3C-SiC in F-43m, Na migration by the interstitial mechanism, path: the lowest for long-range travel, charge +1 by HSE06 hybrid DFT (remark: not checked against measurements) -> lowest eigenvalue of the saddle-point elastic dipole tensor relative to the orientation-averaged ground state (positive for lattice expansion) -15.1 eV, middle principal value of the elastic dipole difference between the transition state and the orientational average of the ground state, positive for expansion 9.5 eV, highest principal value of the activation elastic dipole tensor (saddle point minus orientation-averaged ground state, positive for expansion) 9.5 eV
clean Si(001)-2×1 with one Sb atom just underneath the site, reaction Si2H6(g) → Si2H5* + H* (dissociative adsorption) at the two atoms of one dimer (bare Si and bare Si), surface supercell of 2.36 nm² by r2SCAN+rVV10 (remark: this method missed its lab check on barriers; its electronic state is in doubt) -> Ea (relative to the adsorbed state) 0.32 eV, relative energy of the transition state (zero = separated reactants) -0.28 eV, activation energy for the back reaction 2.09 eV, maximum uphill energy along the reaction pathway, from any state to any later one 0.32 eV
chlorine adatom layer on the NiSi(111) surface exposing both nickel and silicon, A = 1.16 nm² by RPBE//rev-vdW-DF2 (remark: not checked against measurements; the surface itself rearranges) -> E_form per adsorbate (mean, 11.2 nm⁻², Cl2(g) reference) -1.07 eV
a-InGaZnO (In:Ga:Zn = 4:2:3), In atom (bonded to 5 O; 3.93 Å from the defect) at an O vacancy holding one H (charge -1; as H on metal; the missing O was bonded to 1 In, 1 Ga and 2 Zn; nearest metals Ga at 1.7 Å, Zn at 2.1 Å, In at 2.5 Å, Zn at 2.9 Å and Zn at 3.5 Å) by HSE06 on r2SCAN geometries (remark: such values missed their lab check, which had only other elements; a learned potential made the glass; it may ionize in a larger cell; metals trap two of the electrons, and in HSE06 such forms are almost never as stable as charge +1) -> indium-115 quadrupolar coupling C_Q 272 MHz
hydroxylated m-ZrO2(-111), bridging OH coverage 4.5 nm⁻², reaction MoCl5 → MoCl4* + Cl* at a full inhibitor layer of acetylacetone (enol) (bound by Hacac + OH* → C5H7O2* + H2O; 3.0 per nm²), 1.33 nm² supercell, gas pressure 10 Pa by transition-state theory on r2SCAN+rVV10 (remark: not checked against measurements; an unconfirmed saddle; the adsorbed precursor is ionized, so this holds only at about one per cell; with estimated vibrations) -> log10 of the attempt frequency for reaction from the adsorbed state in s⁻¹ at 400 °C 12.4, decadic logarithm of the rate coefficient in s⁻¹ for reaction out of the adsorbed state at 400 °C 6.0
ZnEt2 adsorbed on bare β-Ga2O3(010), coverage 0.73 per nm², intact by r2SCAN+rVV10 (remark: not checked against measurements; the surface is metastable, as it has a lower form; at best metastable, as a reacted form is lower in r2SCAN+rVV10) -> adsorption energy (negative if bound) -2.46 eV
the gas-phase addition WO2Cl2 + SiH4 → WH(O)(SiH3O)Cl2 by transition-state theory with Eckart tunneling on PW6B95-D3(BJ)//ωB97X-D3(BJ) (remark: not checked against measurements; may be far slower at low pressure) -> base-10 logarithm of the limiting high-pressure rate constant k∞ in cm³ molecule⁻¹ s⁻¹ at 100 °C -21.9, base-10 logarithm of the limiting high-pressure rate constant k∞ in cm³ molecule⁻¹ s⁻¹ at 200 °C -20.1, base-10 logarithm of the limiting high-pressure rate constant k∞ in cm³ molecule⁻¹ s⁻¹ at 300 °C -18.9, base-10 logarithm of the limiting high-pressure rate constant k∞ in cm³ molecule⁻¹ s⁻¹ at 400 °C -18.0
COH* → CO* + H* on Al/Co-terminated CoAl(110) by harmonic transition-state theory on optB88-vdW//rev-vdW-DF2 (remark: the same calculation in rev-vdW-DF2 missed its lab check on barriers) -> log10 of the forward rate coefficient in s⁻¹ at 200 °C 5.2, log10 of the forward rate coefficient in s⁻¹ at 300 °C 6.6, log10 of the forward rate coefficient in s⁻¹ at 400 °C 7.6, log₁₀(k_−1/s⁻¹), reverse step, per site with θ = 1 for each reacting adsorbate, T = 300 °C -6.7